Compound & Symmetry & Theory & Lowest zone-center optical phonon frequency (negative if imaginary) [cm-1] \\
\hline
CdHg4Te5 & I-4m2 & PBE & 19.20 \\
TaW2Mo2 & I4/mmm & SevenNet-0 (machine-learned potential) & 72.20 \\
Hf2S3Se & Cm & rVV10 & 51.68 \\
Pb3Sn2S4Se & R3m & PET-MAD-S 1.6 (machine-learned potential) & 12.69 \\
Y2ScAlO6 & R-3 & PBEsol & 118.3 \\
InGaSe3 & R3m & PBE+D4 & 31.44 \\
Cu4Al3 & R-3m & MACE-MPA-0 (machine-learned potential) & 52.92 \\
AgCu6 & C2/m & EAM (force field) & 101.4 \\